Simulation summary

At the r²SCAN with a full core hole level, an O atom (neighbours Ga at 1.91 Å (which has 4 O), Zn at 2.03 Å (4 O), In at 2.11 Å (4 O), In at 2.22 Å (5 O); 2.43 Å from the defect) at an O vacancy (charge +2; the missing O was bonded to 2 In, 1 Ga and 1 Zn; nearest metals In at 2.0 Å, Zn at 2.3 Å, Ga at 2.3 Å, In at 2.7 Å and In at 3.4 Å) in non-crystalline In–Ga–Zn oxide with [In]:[Ga]:[Zn] = 4:2:3 (spectral broadening 1 eV, measured ZnO peak used as the energy calibration standard) (remark: not checked against measurements; a learned potential made the glass; the structure isn't a minimum in HSE06) shows a cross section at the 1st of 4 maxima in the O K-edge NEXAFS spectrum of 0.82 Mb, an oxygen K-edge photoabsorption cross section at peak 2 of 4 of 0.95 Mb, a σ<sub>abs</sub> at the 3rd of 4 O K-edge peaks of 0.96 Mb and a σ<sub>peak</sub> (O K-edge, peak 4 of 4) of 0.52 Mb.